Simulation summary

Calculations on Si(110) with an YPt3 overlayer with r²SCAN with HSE06 band edges (remark: this method failed its lab check) yield an electron barrier of 0.65 eV and a hole barrier of 0.47 eV.